Compound, Symmetry, Case, Theory, Remark, Result
CH on Al/Sc-terminated Al3Sc(111) in the presence of preadsorbed nitrogen (13.8 × 10¹⁴ atoms/cm²), -, slab area 1.16 × 10⁻¹⁴ cm² per cell, RPBE//rev-vdW-DF2, "the same calculation in rev-vdW-DF2 missed its lab check on clean surfaces; the surface itself rearranges; the layer rearranges into a higher form than its reference, and a lower one may exist; an adsorbed state may be short-lived; the layer has a lower arrangement that the search missed; the layer is metastable", E_form using CH4 gas and H2 gas as references 1.27 eV; weakening of adsorption relative to the clean surface (positive if weaker) -0.46 eV
Al substituting for Si at the coincidence interface of C54 TiSi2(001) with Ru(0001), -, "one solute atom per 0.79 nm², matched at 1:3 surface cells, rotated by 29.9°, Ru strained by 2% and 1.4%, with a the shortest axis and c the longest", DFT (PBEsol), "not checked against measurements; an idealized interface, with no sites tried inside the Ru", solute segregation energy to the energetically preferred site from a substitutional site in bulk TiSi2 (negative if bound) -0.27 eV
MgO, Fm-3m, interstitial Cl, r²SCAN with HSE06 band edges, a lower state may be missing; the guest may have taken a host atom's site; a further charge may be stable, highest stable charge state 1 e
surface reaction CH3CCHC(CH2)O(ads) → CH3CCHCCH2(ads) + O(ads) on ScSi(010) with mixed Sc/Si termination (c < a < b), -, -, harmonic transition-state theory on RPBE//rev-vdW-DF2, -, log10 of the rate constant of the forward reaction in s⁻¹ at 200 °C 1.2; log10 of the rate constant of the forward reaction in s⁻¹ at 300 °C 3.3; log10 of the rate constant of the forward reaction in s⁻¹ at 400 °C 4.7